With revPBE+D3, we obtain for an atomically thin sheet of Al4Te2SeS a calculated band-gap energy of 1.30 eV. With PBEsol0, we obtain for InGaAl2N4 in Cm, #8 a calculated maximum bandgap in the neighbourhood of the Fermi energy of 3.689 eV and a calculated gap between the highest occupied and lowest unoccupied levels of 3.689 eV. With DFT-PBE, we obtain for a WMoSi4(010) slab in Cmmm, #65 (thickness t = 7.9 Å) an electron work function of 4.42 eV. Calculations on Al2NP in R-3m with PET-OMAD-S (machine-learned potential) yield an E_f of -0.56 eV atom⁻¹.